1. Ti6ZnGe (Pm-3): r²SCAN volume per atom 16.0 Å3/atom
2. ZnAl3ZrN5 (R3m, no. 160): r²SCAN volume per atom 11.2 Å3/atom
3. CoBr3 (cobalt(III) bromide) (Cmc2_1, no. 36): r²SCAN volume per atom 32.5 Å3/atom
4. beta-YF3-type lutetium fluoride: r2SCAN+D4 volume per atom 12.0 Å3/atom